Calculated properties

crystal & symmetry & theory & bulk modulus B$_0$ [GPa] \\
\hline
Dy2Mo3Si4 & P21/c & DFT-r2SCAN & 166 \\